Computed values

Calculations on GeBi2Sb2Te7 (P3m1, #156) (-1% (0001) biaxial strain) with rev-vdW-DF2 yield a lattice strain perpendicular to the (0001) planes of 1.072 %.
Calculations on ordered ZnSn0.5Si0.5O3 (R3, #146) (+2.4% (0001) biaxial strain) with r²SCAN yield a lattice strain perpendicular to the (0001) planes of -1.474 %.
Calculations on hafnium indium carbide MAX phase (P6_3/mmc, #194) (+3% (0001) biaxial strain) with PBE yield a lattice strain perpendicular to the (0001) planes of -1.498 %.
With PBEsol, we obtain for ordered Zr0.8Hf0.2O2 (R-3m, #166) (+1% (0001) biaxial strain) a lattice strain perpendicular to the (0001) planes of -1.196 %.
Calculations on Ta3AlC2 (P6_3/mmc, #194) (+2% (0001) biaxial strain) with PBE yield a lattice strain perpendicular to the (0001) planes of -1.529 %.
With PBEsol, we obtain for Ag3AsSe3 (R3c, #161) (+2.25% (0001) biaxial strain) a lattice strain perpendicular to the (0001) planes of -3.345 %.
Calculations on BaB2ZrO6 (R-3, #148) (-1% (0001) biaxial strain) with PBEsol yield a lattice strain perpendicular to the (0001) planes of 1.693 %.
With LDA, we obtain for Zr6TiN7 (R-3m, #166) (+1.5% (0001) biaxial strain) a lattice strain perpendicular to the (0001) planes of -1.311 %.
Calculations on MnFe2Ni9 (P-3m1, #164) (-3% (0001) biaxial strain) with PBEsol yield a lattice strain perpendicular to the (0001) planes of 1.733 %.
With PBEsol, we obtain for ordered Ta0.5Nb0.5P (P-6m2, #187) (+0.75% (0001) biaxial strain) a lattice strain perpendicular to the (0001) planes of -0.557 %.
With PBE, we obtain for TiCoNiSi3 (R3m) (+1% biaxial strain in the (0001) plane) a lattice strain perpendicular to the (0001) planes of -0.843 %.
With PBEsol, we obtain for Pt2Al3 (P-3m1, #164) (-2.4% (0001) biaxial strain) a lattice strain perpendicular to the (0001) planes of 2.022 %.
With PBE, we obtain for ZrNb3C4 (R-3m, #166) (+1.5% (0001) biaxial strain) a lattice strain perpendicular to the (0001) planes of -0.964 %.
Calculations on AuCu9Ga2 (P3m1, #156) (+0.8% (0001) biaxial strain) with PBE yield a lattice strain perpendicular to the (0001) planes of -0.711 %.
Calculations on SiO2 (P6422) (+1.5% biaxial strain in the (0001) plane) with PBE yield a lattice strain perpendicular to the (0001) planes of -1.809 %.
Calculations on Fe3Co3S8 (R-3m, #166) (+3% (0001) biaxial strain) with PBE (remark: doubtful) yield a lattice strain perpendicular to the (0001) planes of -2.602 %.
Calculations on ordered In0.5Ga0.5Se (P-3m1, #164) (-1.2% (0001) biaxial strain) with PBE+D3(BJ) yield a lattice strain perpendicular to the (0001) planes of 0.674 %.
With PBEsol, we obtain for GaAlNAs (P3m1, #156) (+1% (0001) biaxial strain) a lattice strain perpendicular to the (0001) planes of -0.534 %.
With r²SCAN, we obtain for ZrCo6Ge3Si3 (P-6m2, #187) (+2.4% (0001) biaxial strain) a lattice strain perpendicular to the (0001) planes of -1.284 %.
Calculations on Ge2SbGaTe5 (P3m1) (+0.5% biaxial strain in the (0001) plane) with rev-vdW-DF2 yield a lattice strain perpendicular to the (0001) planes of -0.586 %.
With PBEsol, we obtain for Zn6S3SeTe2 (P3m1) (-0.8% biaxial strain in the (0001) plane) a lattice strain perpendicular to the (0001) planes of 0.513 %.
With PBEsol, we obtain for Cd2TiSnO6 (R3) (+2% biaxial strain in the (0001) plane) a lattice strain perpendicular to the (0001) planes of -2.076 %.
Calculations on Ru3PtRh2 (P3m1, #156) (-2% (0001) biaxial strain) with LDA yield a lattice strain perpendicular to the (0001) planes of 1.466 %.
With r²SCAN+D3(BJ), we obtain for ordered AlTe0.5Se0.375S0.125 (P3m1, #156) (-3.6% (0001) biaxial strain) a lattice strain perpendicular to the (0001) planes of 1.946 %.